DFT results

DFT-PBE predicts that Bi2Se3O10 (C2/c) (-3.6% biaxial strain in the (001) plane) has a ΔE vs. the undeformed cell of 8.474 meV/atom and an average of the two in-plane principal stresses (tension taken as positive) of -2.249 GPa.